Crystal & Symmetry & Functional & Result \\
\hline
Ba4RhI2Cl & P2/m & r²SCAN+rVV10 & unscreened plasma energy of free electrons 2.31 eV; least unscreened plasma energy over polarisations 1.08 eV; lowest plasmon 17.47 eV; sunlight absorbed by an opaque piece 70 %; daylight through a 10 nm film 57 %; width of hyperbolic range 0.46 eV \\
orthorhombic LaCuMg2Se4 & Cmcm & HSE06 & theoretical band gap 1.70 eV \\
tetragonal LiCuGa2Se4 & I-42m & r2SCAN & formation energy -0.80 eV/atom \\
Ni6InSb & Pmm2 & r2SCAN & nearest neighbours (Ni–Ni) 2.50 Å; nearest neighbours (Ni–Sb) 2.58 Å; nearest neighbours (Ni–In) 2.60 Å \\